First-principles data

Calculations on As2Ba3OZn (space group P4/mmm) with SevenNet-l3i5 (machine-learned potential) yield a shear modulus (VRH average) of 10.66 GPa, an E_VRH of 28.05 GPa, a C11 of 38.72 GPa, a C12 of 11.78 GPa, a C13 of 11.89 GPa and a C33 of 97.42 GPa. Calculations on Mo13TaTi2 (space group P4/mmm) with DFT-PBEsol yield a shear modulus (VRH average) of 101.0 GPa, an E_VRH of 267.4 GPa, a C11 of 435.4 GPa, a C12 of 165.1 GPa, a C13 of 160.5 GPa and a C33 of 437.6 GPa. Calculations on N5W2Zr3 (space group P-6m2) with PET-OMat-S (machine-learned potential) yield a shear modulus (VRH average) of 169.3 GPa, an E_VRH of 420.3 GPa, a C11 of 505.3 GPa, a C12 of 129.6 GPa, a C13 of 154.9 GPa and a C33 of 553.4 GPa. Calculations on Ga2OSZr6 (space group Fm-3m) with SevenNet-0 (machine-learned potential) yield a shear modulus (VRH average) of 45.39 GPa, an E_VRH of 123.3 GPa, a C11 of 324.5 GPa, a C12 of 55.09 GPa, a C44 of 17.28 GPa and a Poisson's ratio (Voigt–Reuss–Hill average) of 0.358. With PET-OMat-S (machine-learned potential), we obtain for CoInV2 (space group Immm) a shear modulus (VRH average) of 63.81 GPa, an E_VRH of 167.7 GPa, a Poisson's ratio (Voigt–Reuss–Hill average) of 0.314, a longitudinal sound speed in the polycrystalline material of 5.423 km s⁻¹, an isotropic aggregate V_S of 2.823 km s⁻¹ and an elastic-constant Debye temperature T_D of 387.6 K. Calculations on Mg4RhAu (space group Cmmm) with PET-OMat-S (machine-learned potential) yield a shear modulus (VRH average) of 20.60 GPa, an E_VRH of 55.58 GPa, a Poisson's ratio (Voigt–Reuss–Hill average) of 0.349, a longitudinal sound speed in the polycrystalline material of 3.829 km s⁻¹, an isotropic aggregate V_S of 1.844 km s⁻¹ and an elastic-constant Debye temperature T_D of 234.9 K. Calculations on Ge2PbTe3 (space group P21/m) with PET-OMat-S (machine-learned potential) yield a shear modulus (VRH average) of 9.63 GPa, an E_VRH of 24.68 GPa, a Poisson's ratio (Voigt–Reuss–Hill average) of 0.281, a longitudinal sound speed in the polycrystalline material of 2.214 km s⁻¹, an isotropic aggregate V_S of 1.222 km s⁻¹ and an elastic-constant Debye temperature T_D of 128.3 K. With PET-MAD-S 1.6 (machine-learned potential), we obtain for NaPZn (space group P-6m2) a shear modulus (VRH average) of 24.49 GPa, an E_VRH of 61.79 GPa, a C11 of 150.9 GPa, a C12 of 48.66 GPa, a C13 of 3.42 GPa and a C33 of 50.11 GPa. Calculations on InLa2Pd4Pt2 (space group C2/m) with PET-OMat-S (machine-learned potential) yield a shear modulus (VRH average) of 34.78 GPa, an E_VRH of 94.40 GPa, a Poisson's ratio (Voigt–Reuss–Hill average) of 0.357, a longitudinal sound speed in the polycrystalline material of 3.787 km s⁻¹, an isotropic aggregate V_S of 1.784 km s⁻¹ and an elastic-constant Debye temperature T_D of 218.8 K. Calculations on Co2Si3W (space group P-4m2) with DFT-PBEsol yield a shear modulus (VRH average) of 107.6 GPa, an E_VRH of 276.9 GPa, a C11 of 386.5 GPa, a C12 of 109.2 GPa, a C13 of 146.9 GPa and a C33 of 365.3 GPa. Calculations on Ir5MnNb2 (space group Amm2) with PET-OMat-S (machine-learned potential) yield a shear modulus (VRH average) of 146.4 GPa, an E_VRH of 357.0 GPa, a Poisson's ratio (Voigt–Reuss–Hill average) of 0.220, a longitudinal sound speed in the polycrystalline material of 4.943 km s⁻¹, an isotropic aggregate V_S of 2.963 km s⁻¹ and an elastic-constant Debye temperature T_D of 396.1 K. With DFT-PBEsol, we obtain for MgS2Zr (space group P63/mmc) a shear modulus (VRH average) of 68.56 GPa, an E_VRH of 169.9 GPa, a C11 of 184.8 GPa, a C12 of 57.15 GPa and a C13 of 71.30 GPa.